Calculated properties

LAK on r²SCAN geometries gives a Ga atom (bonded to 4 O; 3.95 Å from the defect) at an O vacancy (charge 0; the missing O was bonded to 1 Ga and 2 Zn; nearest metals Ga at 1.5 Å, Zn at 1.6 Å, Zn at 2.5 Å, Ga at 3.2 Å and Ga at 3.5 Å) in amorphous ternary oxide containing gallium and zinc in a mole ratio of 5 to 1 (remark: such values missed their lab check; a learned potential made the glass; the sign means little, as η is near 1) a C_Q(⁷¹Ga) of 12.8 MHz.
r²SCAN with semicore states gives a Ga atom (bonded to 4 O at 1.84 to 1.88 Å) in amorphous Ga-Zn oxide (Ga:Zn = 2:1) (defect-free, quenched sample 5) (remark: such values missed their lab check; a learned potential made the glass) a C_Q(⁷¹Ga) of 36.2 MHz.
HSE06 on r²SCAN geometries predicts that a Ga atom (bonded to 5 O; 3.31 Å from the defect) at an O vacancy with one H 5.5 Å away (charge +1; as H on metal; the missing O was bonded to 1 In and 2 Ga; the metals nearest to the vacant site are Ga at 1.8 Å, Ga at 2.1 Å, In at 2.3 Å, Ga at 2.8 Å and Ga at 3.3 Å) in amorphous InGaZnO_x (In/Ga/Zn molar ratio 2/3/1) (remark: such values missed their lab check; a learned potential made the glass) has a C_Q(⁷¹Ga) of -16.0 MHz.
DFT (r2SCAN) predicts that a Ga atom (bonded to 4 O; 2.08 Å from the defect) at an O vacancy (charge +2; the missing O was bonded to 2 In and 2 Ga; nearest metals In at 1.8 Å, Ga at 2.1 Å, In at 2.2 Å, Ga at 2.6 Å and Ga at 3.4 Å) in amorphous ternary oxide containing indium and gallium in a mole ratio of 2 to 1 (remark: such values missed their lab check; a learned potential made the glass; includes a lasting rearrangement of the glass; the sign means little, as η is near 1) has a C_Q(⁷¹Ga) of 21.2 MHz and an asymmetry parameter of the nuclear quadrupole interaction of 0.92.
r²SCAN with semicore states gives a Ga atom (bonded to 4 O at 1.79 to 1.89 Å) (the higher in coupling of 2 such) in amorphous ternary oxide containing indium and gallium in a mole ratio of 1 to 5 (defect-free, melt-quenched sample 6) (remark: such values missed their lab check; a learned potential made the glass) a C_Q(⁷¹Ga) of 26.5 MHz.
DFT (r2SCAN) gives a Ga atom (bonded to 5 O; to 4 O without the defect; 3.11 Å from the defect) at an O vacancy (charge +2; the missing O was bonded to 4 Ga; nearest metals Ga at 2.0 Å, Ga at 2.1 Å, Ga at 2.5 Å, Ga at 2.7 Å and Ga at 3.1 Å) in glassy Ga<sub>2</sub>O<sub>3</sub> (remark: such values missed their lab check; a learned potential made the glass) a C_Q(⁷¹Ga) of 12.7 MHz and an asymmetry parameter of the nuclear quadrupole interaction of 0.71.
LAK on r²SCAN geometries gives a Ga atom (bonded to 4 O; 3.88 Å from the defect) (the higher in coupling of 2 such) at an O vacancy holding two H (charge +2; as one H on metal and a hydroxyl; the missing O was bonded to 3 Ga; nearest metals Ga at 2.0 Å, Ga at 2.1 Å, Ga at 2.3 Å, Ga at 2.8 Å and Ga at 3.1 Å) in amorphous ternary oxide containing indium and gallium in a mole ratio of 1 to 2 (remark: such values missed their lab check; a learned potential made the glass) a C_Q(⁷¹Ga) of 11.1 MHz.
HSE06 on r²SCAN geometries gives a Ga atom (bonded to 4 O; 3.91 Å from the defect) at interstitial H (charge +1; as a hydroxyl; nearest metals Ga at 2.5 Å, Ga at 2.5 Å, In at 2.8 Å, In at 2.8 Å and Ga at 3.2 Å) in glassy InGaZnO<sub>4</sub> (remark: such values missed their lab check; a learned potential made the glass; includes a lasting rearrangement of the glass) a C_Q(⁷¹Ga) of 13.8 MHz.
DFT (r2SCAN) predicts that a Ga atom (bonded to 4 O; 2.91 Å from the defect) at interstitial H (charge -1; as H on metal; nearest metals Zn at 1.6 Å, Ga at 1.8 Å, Ga at 2.4 Å, Ga at 2.8 Å and Ga at 2.9 Å) in amorphous InGaZnO_x (In/Ga/Zn molar ratio 1/4/1) (remark: such values missed their lab check; a learned potential made the glass; usually not the lowest form at this charge; includes a lasting rearrangement of the glass) has a C_Q(⁷¹Ga) of -13.3 MHz and an asymmetry parameter of the nuclear quadrupole interaction of 0.76.
r²SCAN with semicore states gives a Ga atom (bonded to 4 O at 1.80 to 1.91 Å) in amorphous In-Ga-Zn oxide (In:Ga:Zn = 3:2:1) (defect-free, quenched sample 8) (remark: such values missed their lab check; a learned potential made the glass) a C_Q(⁷¹Ga) of 22.7 MHz.
DFT (r2SCAN) gives a Ga atom (with a share of the trapped electrons; neighbours O at 1.89, 1.93 and 1.94 Å; nearest metal Zn at 2.68 Å; 1.66 Å from the defect) at an O vacancy holding one H (charge -1; as H on metal; the missing O was bonded to 1 In, 1 Ga and 2 Zn; nearest metals Ga at 1.7 Å, Zn at 1.9 Å, Zn at 1.9 Å, In at 2.6 Å and Ga at 3.2 Å) in amorphous InGaZnO_x (In/Ga/Zn molar ratio 4/2/3) (remark: such values missed their lab check; a learned potential made the glass; metals trap two of the electrons, and in HSE06 such forms are almost never as stable as charge +1) a C_Q(⁷¹Ga) of -16.1 MHz and an asymmetry parameter of the nuclear quadrupole interaction of 0.61.
LAK on r²SCAN geometries gives a Ga atom (bonded to 4 O at 1.80 to 1.87 Å) in amorphous InGaZnO_x (In/Ga/Zn molar ratio 1/3/6) (defect-free, melt-quenched sample 6) (remark: such values missed their lab check; a learned potential made the glass) a C_Q(⁷¹Ga) of 18.7 MHz.
HSE06 on r²SCAN geometries predicts that a Ga atom (bonded to 4 O; 3.48 Å from the defect) at an O vacancy (charge 0; the missing O was bonded to 2 Ga and 1 Zn; nearest metals Ga at 1.5 Å, Ga at 1.7 Å, Zn at 2.5 Å, Ga at 3.5 Å and Ga at 3.8 Å) in amorphous Ga-Zn oxide (Ga:Zn = 1:1) (remark: such values missed their lab check; a learned potential made the glass) has a C_Q(⁷¹Ga) of 11.8 MHz.
DFT (r2SCAN) gives a Ga atom (bonded to 4 O; 2.68 Å from the defect) at interstitial H (charge +1; as a hydroxyl; nearest metals Ga at 2.4 Å, In at 2.6 Å, Ga at 2.7 Å, Zn at 2.9 Å and Ga at 3.2 Å) in amorphous In-Ga-Zn oxide (In:Ga:Zn = 1:3:2) (remark: such values missed their lab check; a learned potential made the glass) a C_Q(⁷¹Ga) of 13.0 MHz and an asymmetry parameter of the nuclear quadrupole interaction of 0.81.